DFT results

Compound; Case; Method; Remark; Result
amorphous InGaZnO4; 24 Ga atoms, defect-free, quenched sample 3; r2SCAN; "such values missed their lab check; a learned potential made the glass"; "mean abs(C_Q) of Ga-71 over all sites 16.3 MHz; mean absolute value of C_Q (eQV_zz/h) for ⁷¹Ga in the 20 GaO4 units 16.5 MHz; mean absolute value of C_Q (eQV_zz/h) for ⁷¹Ga in the 4 GaO5 units 15.7 MHz"
amorphous In-Ga-Zn oxide (In:Ga:Zn = 5:1:3); 8 Ga atoms, defect-free, quenched sample 4; r2SCAN; "such values missed their lab check; a learned potential made the glass"; "mean abs(C_Q) of Ga-71 over all sites 14.8 MHz; mean absolute value of C_Q (eQV_zz/h) for ⁷¹Ga in the 6 GaO4 units 14.8 MHz"